DFT results

Compound	Space group	System	Theory	Remark	Result
monoclinic HfO2	P21/c	interstitial H next to interstitial O, charge 0, spin 1/2, about C1 symmetry, nucleus: Hf with 8 O at 2.04 to 2.30 Å, 2.18 Å from the atom with the most spin	PBEsol on HSE06 geometries	this charge is never the stable one; the isotropic part lacks core polarization	isotropic ¹⁷⁷Hf hyperfine coupling a -18.2 MHz; axial ¹⁷⁷Hf hyperfine coupling b (A∥ = a + 2b) -0.74 MHz
the gas-phase dissociation MoSF → MoF + S	-	-	CCSD(T)//ωB97X-D3(BJ)	not checked against measurements; some of this molecule's thresholds have a large triples correction	bond dissociation energy at 0 K 4.67 eV
ZrO<sub>2</sub>:Co (Pca2₁, 6.25% cation-site substitution, 3.12% of O sites vacant for charge balance)	-	stress-free, one quasi-random Zr30Co2O62 cell	r2SCAN+rVV10	-	mean Bader charge of Co 1.36 e; mean Bader charge of Zr 2.68 e; mean Bader charge of O -1.34 e
ScAl<sub>3</sub>	#221	1/6[11-2](111) slip, between atomic planes 2.29 Å apart, under 3% compressive strain along the plane's normal, counting the work against that constant stress	DFT (r2SCAN)	not checked against measurements	unstable stacking fault energy (relaxed only along the normal) 751 mJ/m²; fraction of the slip at the energy's maximum (relaxed only along the normal) 0.77; greatest restoring stress (relaxed only along the normal) 9.29 GPa; fault energy after the whole slip (relaxed only along the normal) 705 mJ/m²
melt-quenched amorphous InGaZnO<sub>4</sub> (quench rate 3 K/ps)	-	Zn atom (bonded to 3 O and 1 H; to 4 O without the defect; 1.88 Å from the defect) at an O vacancy holding one H (charge -1; as H on metal; the missing O was bonded to 1 Ga and 2 Zn; nearest metals Ga at 1.8 Å, Zn at 2.0 Å, Zn at 2.7 Å, Ga at 3.0 Å and Ga at 3.3 Å)	DFT (r2SCAN)	not checked against measurements; a learned potential made the glass; metals trap two of the electrons, and in HSE06 such forms are almost never as stable as charge +1; includes a lasting rearrangement of the glass; without the cell's charged background, about 0.2 eV higher per unit of positive charge; with the core hole its sign may differ	initial-state Zn 1s binding-energy shift (relative to its element's mean in the defect-free film) 0.89 eV; initial-state Zn 1s binding-energy shift (relative to the same atom without the defect) 0.65 eV
N,N'-dimethylacetamidinate (Me-amd) dissociation Al(Me-amd)(CH<sub>3</sub>)<sub>2</sub>* → Al(CH<sub>3</sub>)<sub>2</sub>* + Me-amd* on Al/Rh-terminated RhAl(110)	-	Me-amd: N,N'-dimethylacetamidinate	optB88-vdW//rev-vdW-DF2	the same calculation in rev-vdW-DF2 missed its lab check; only an estimate, as no saddle converged; the top lies below the separated reactants or products	activation barrier from the adsorbed reactant 0.15 eV; energy of the transition state relative to the gas-phase reactant -1.57 eV
Cu(100) with its terrace covered by 1.0 H per nm²	-	etch step *Cu + *H → CuH(g) (the Cu is an adatom, and takes H from the terrace), 1.01 nm² cell	transition-state theory on rev-vdW-DF2//r2SCAN+rVV10	not checked against measurements; a higher saddle may lie on the way; the products lie above the transition state	log10 of the rate constant of crossing the barrier in s⁻¹ (25 °C) 9.2; log10 of the rate constant of crossing the barrier in s⁻¹ (250 °C) 10.8; log10 of the rate constant of crossing the barrier in s⁻¹ (600 °C) 11.7
Ir_2 on α-Al<sub>2</sub>O<sub>3</sub>(0001) with 15.3 μ-OH per nm² (hydroxylated surface)	-	lowest form found, unreacted with the surface	DFT-PBEsol	the same calculation in r2SCAN+rVV10 missed its lab check	binding energy per atom against isolated adatoms (positive if bound) 1.82 eV; energy to detach one atom as an isolated adatom 3.64 eV; energy per atom relative to the bulk metal 4.81 eV; binding energy per atom against free atoms (positive if bound) 3.56 eV
Si(100)-(2×1), with one H on each dimer atom	-	reaction Si-H* + MoCl5 → Si-MoCl4* + HCl at a full inhibitor layer of butylphosphonic acid (bound by BuPO3H2 + H* → PC4H10O3* + H2; 5.1 per nm²), 1.18 nm² cell	optB88-vdW//r2SCAN+rVV10	not checked against measurements; a surface atom is drawn up, over an unknown barrier; from a constrained structure, not a true saddle; its electronic state is in doubt; other bonds change too	transition-state energy (relative to the separated reactants) 3.21 eV; activation barrier (from the adsorbed state) 4.03 eV; shift of the transition-state energy by the inhibitor (inhibited less uninhibited surface, each at its best site) 3.26 eV
one Mo atom filling a single Si vacancy 4.4 Å beneath the Co/Si-terminated (100) facet of CoSi	-	-	RPBE on rescaled rev-vdW-DF2 geometries	the same calculation in rev-vdW-DF2 missed its lab check on pure metals; the clean slab may be magnetic	substitution energy (Mo taken from solid Mo, Si returned to solid Si) 2.00 eV
bare W(110) surface	-	ordered monolayer of the thiol C4H10S (R-SH → RS* + ½ H2, R = butyl), 4.04 molecules per nm², 2 per cell	r2SCAN+rVV10 on rev-vdW-DF2 geometries	this kind of calculation missed its lab check; such changes were mostly too negative	change in work function on coating -2.29 eV
reaction cyclo[C(CH3)(O)CHCHCHCH]* → (MeCp)* + O* on Rh(111)	-	-	optB88-vdW//rev-vdW-DF2	the same calculation in rev-vdW-DF2 missed its lab check	activation barrier from the adsorbed reactant 0.44 eV
GaAl7N8	Cm	interstitial Ni, an ordered alloy	DD-RSH-CAM	a lower state may be missing; a charge may not be stable; this method missed its lab check	lowest stable charge -2 e
δ-Ni2Al3	P-3m1	-	RPBE + Boltzmann transport	the same calculation in r2SCAN missed its lab check	phonon-limited resistivity at 295 K (along a) 5.16 μΩ cm; phonon-limited resistivity at 295 K (along c) 7.28 μΩ cm; phonon-limited resistivity at 295 K (averaged over directions) 5.71 μΩ cm
SiO2 on Si0.75Ge0.25(001) strained to Si	-	Si atom (bonded to 3 Si at 2.34 to 2.39 Å and 1 As at 2.42 Å; bonded to the added As; 2.0 Å into the Si0.75Ge0.25 from the interface) at a Si dangling bond (backed by three Si) with As in place of the Si (charge 0; 0.6 Å into the Si0.75Ge0.25 from the interface) in a stack	PBEsol ΔSCF on HSE06 geometries	atoms' shifts narrowly missed their lab check; one small model of the interface; the alloy is an ordered stand-in; the frozen core made Si's shifts 12% too large in test molecules	core-level Si 2p binding-energy shift (relative to the mean line inside the Si0.75Ge0.25 without the defect) 0.18 eV; initial-state part of the Si 2p shift (relative to the mean line inside the Si0.75Ge0.25 without the defect) 0.14 eV; final-state (screening) part of the Si 2p shift (relative to the mean line inside the Si0.75Ge0.25 without the defect) 0.04 eV
aqueous-phase scission of the gallium–antimony bond in GaCl<sub>2</sub>(H<sub>2</sub>O)-SbH<sub>2</sub> (a molecular model for GaSb) by the OH⁻ ion	-	3 further explicit waters, etchant at 1 mol/L, hydrolysis	PBE0-D3(BJ)/SMD//B3LYP-D4	this method missed its lab check; includes the metal's uptake of water; the metal may hold too few waters	Gibbs energy of the reactant complex relative to the separated reactants (25 °C) -61.3 kJ/mol; Gibbs energy of the transition state relative to the separated reactants (Ga-O forms, Ga-Sb breaks and 2 H transfers, 25 °C) 108.2 kJ/mol; Gibbs energy of the product complex relative to the separated reactants (25 °C) -38.3 kJ/mol
Si<sub>3</sub>N<sub>4</sub> on polar GaN surfaces	-	model's 7 N atoms bonded to three Ga and one Si in the GaN in a stack	PBEsol on HSE06 geometries	atoms' shifts narrowly missed their lab check; one small model of the interface	mean initial-state N 1s binding-energy shift (relative to the mean line inside the GaN) 0.31 eV; lowest initial-state N 1s binding-energy shift (relative to the mean line inside the GaN) 0.08 eV; highest initial-state N 1s binding-energy shift (relative to the mean line inside the GaN) 0.56 eV
In(SiH<sub>3</sub>)<sub>3</sub> → In(SiH<sub>3</sub>)<sub>2</sub> + SiH<sub>3</sub> (gas phase)	-	-	PBE0-D3(BJ)//ωB97X-D3(BJ)	not checked against measurements	bond dissociation energy at 0 K 2.53 eV
amorphous Si<sub>3</sub>N<sub>4</sub> with 4.3×10¹⁴ cm⁻² NH<sub>2</sub> and 4.3×10¹⁴ cm⁻² NH	-	reaction [C5H7O2]* + RuCpEt(CO)2 → [C5H7O2]Ru(C5H5)Et(CO)* + CO (RuCpEt(CO)2 = dicarbonyl(cyclopentadienyl)(ethyl)ruthenium) at a full inhibitor layer of acetylacetone (enol) (bound by Hacac + NH2* → C5H7O2* + NH3; 3.4 per nm²), 1.16 nm² cell	optB88-vdW//r2SCAN+rVV10	not checked against measurements; its edge-sharing tetrahedra may be unusually reactive; one patch of a glass that a learned potential made; the slab has a lower form	reaction energy (from the separated reactants to the adsorbed products) 1.03 eV; reaction energy (from the separated reactants to the separated products) 1.04 eV
OH-terminated amorphous SiO<sub>2</sub> (4.1 OH nm⁻²)	-	C atom (in C4H12NSi; bonded to 2 H, N and C; one of 2 alike) of the adsorbed product of the step O-H* + SiH2(NEt2)2 → O-SiH2(NEt2)* + HNEt2, coverage 0.69 per nm²	r2SCAN ΔSCF on r2SCAN+rVV10 geometries	not checked against measurements; one small patch, and a learned potential made the glass; the surface is metastable, as it has a lower form; the product may have lower forms	core-level C 1s binding-energy shift (relative to C bonded to 2 H, N and C in gaseous SiH2(NEt2)2) -0.04 eV; initial-state part of the C 1s shift (relative to C bonded to 2 H, N and C in gaseous SiH2(NEt2)2) 0.68 eV; final-state (screening) part of the C 1s shift (relative to C bonded to 2 H, N and C in gaseous SiH2(NEt2)2) -0.72 eV
O-terminated TiN(111) with 1 ML O on the sites of the next N layer and H on 1/3 of the O atoms	-	trimethoxy(propyl)silane adsorbed, 0.93 nm² cell	transition-state theory on r2SCAN+rVV10	not checked against measurements; includes a surface proton's move	Arrhenius activation energy of molecular desorption (250 °C) 1.16 eV; log10 of the prefactor of molecular desorption in s⁻¹ (250 °C) 19.4; log10 of the rate constant of molecular desorption in s⁻¹ (150 °C) 5.5; log10 of the rate constant of molecular desorption in s⁻¹ (250 °C) 8.2; log10 of the rate constant of molecular desorption in s⁻¹ (350 °C) 10.0; log10 of the rate constant of molecular desorption in s⁻¹ (450 °C) 11.2
amorphous In-Zn oxide (In:Zn = 1:1)	-	Zn atom (bonded to 4 O; 3.80 Å from the defect) at interstitial H (charge -1; as H on metal; nearest metals In at 1.7 Å, In at 1.9 Å, In at 2.7 Å, In at 2.8 Å and In at 3.4 Å)	DFT (r2SCAN)	such values missed their lab check; a learned potential made the glass; usually not the lowest form at this charge; the sign means little, as η is near 1	quadrupole coupling C_Q of ⁶⁷Zn -26.6 MHz; field-gradient asymmetry η 0.94
reaction MoO* → Mo* + O* on Mo/Si-terminated tetragonal MoSi2(110)	-	-	r2SCAN+rVV10//rev-vdW-DF2	the same calculation in rev-vdW-DF2 missed its lab check; only an estimate, as no saddle converged	activation barrier from the adsorbed reactant 0.82 eV
one W atom on free-standing monolayer 1H-WS2 with two neighbouring S vacancies in the upper face	-	where it lands from below	r2SCAN+rVV10	-	Bader charge of W 1.14 e; Hirshfeld moment of W 0.00 μB; net spin moment 0 μB; shortest W-W distance 2.24 Å; shortest W-S distance 2.26 Å
face-centered cubic Pt	-	Y at a substitutional site (Y<sub>Pt</sub>)	DFT-PBEsol	this method missed its lab check	relaxation volume 7.0 Å³; slope of the formation energy with tensile biaxial strain in the (111) plane -99 meV/%; slope of the formation energy with tensile strain under uniaxial stress along [100] -22 meV/%
pristine m-WO<sub>3</sub>(001)	-	ordered monolayer of the carboxylic acid C12H24O3 (R-COOH → RCOO* + H*, R = 11-hydroxyundecyl, H* on a surface anion)	r2SCAN+rVV10 on rev-vdW-DF2 geometries	not checked against measurements; a small difference, which magnifies errors; at one density or more, protons moved, so the layer isn't quite the equation's product	reaction energy per added molecule (on going from 1.84 to 3.69 per nm², negative if favourable) -2.4 eV
C at the Σ11 (113)[1-10] symmetric tilt grain boundary in fcc Ir	-	one solute atom per 0.86 nm²	DFT (r2SCAN)	not checked against measurements	free-surface segregation energy from an interstitial site in bulk Ir (negative if bound) (solute at its most stable site on either fracture surface) -2.33 eV
amorphous indium gallium zinc oxide with an atomic ratio of In:Ga:Zn = 2:2:1	-	Zn atom (bonded to 4 O at 1.95 to 2.01 Å), defect-free, quenched sample 7	LAK on r2SCAN geometries	such values missed their lab check; a learned potential made the glass; the sign means little, as η is near 1	quadrupole coupling C_Q of ⁶⁷Zn -12.0 MHz
LuAu3	Pmmn	r2SCAN structure, axes a < c < b	r2SCAN with spin–orbit coupling + Boltzmann transport with a constant mean free path	the same calculation in r2SCAN missed its lab check; the mean Hall coefficient's sign depends on the scattering that is assumed	ordinary weak-field Hall coefficient at 295 K (negative if electron-like) (field along a) -1.09 ×10⁻¹⁰ m³/C; ordinary weak-field Hall coefficient at 295 K (negative if electron-like) (field along b) 0.281 ×10⁻¹⁰ m³/C; ordinary weak-field Hall coefficient at 295 K (negative if electron-like) (field along c) 2.25 ×10⁻¹⁰ m³/C; ordinary weak-field Hall coefficient at 295 K (negative if electron-like) (averaged over directions) 0.479 ×10⁻¹⁰ m³/C
RhSi deposition by thermal ALD on (011)-oriented, silicon-terminated RhSi (isostructural with MnP, b < a < c) exposed to RhF<sub>6</sub> and then SiH<sub>3</sub>CH<sub>3</sub> in each cycle	-	doses: 10 Pa for 2 s then 100 Pa for 10 s, with 5 s purges	a mean-field microkinetic model on rev-vdW-DF2 (worse than guessing on published processes)	this model missed its lab check; some by-products' volatility is assumed; saturation is unsure, as dense layers rebuild the surface; by-products leave only because the model's crowding weakens their binding; self-limited growth, off the film's composition; the outcome rests on a by-product's vapour pressure, which is very unsure	net Rh growth per cycle (100 °C) 4.6 atoms/nm²; net Si growth per cycle (100 °C) 0.063 atoms/nm²
TiSi<sub>2</sub>	#70	interstitial Au (Au<sub>i</sub>) diffusion, axes a < b < c	optB86b-vdW on r2SCAN geometries	not checked against measurements	migration barrier (along [110]) 0.87 eV; migration barrier (in all three dimensions) 0.95 eV; solution energy at the highest saddle (against bulk Au) 4.09 eV
an adlayer of CH3C on Mo(111)	-	1.2 nm² cell	RPBE//rev-vdW-DF2	-	mean formation energy per adsorbate (0.8 per nm², against CH4(g) and H2(g)) 1.92 eV; mean formation energy per adsorbate (1.7 per nm², against CH4(g) and H2(g)) 1.78 eV; mean formation energy per adsorbate (3.3 per nm², against CH4(g) and H2(g)) 1.78 eV; mean formation energy per adsorbate (4.2 per nm², against CH4(g) and H2(g)) 1.80 eV; mean formation energy per adsorbate (5.8 per nm², against CH4(g) and H2(g)) 1.83 eV; mean formation energy per adsorbate (6.7 per nm², against CH4(g) and H2(g)) 2.02 eV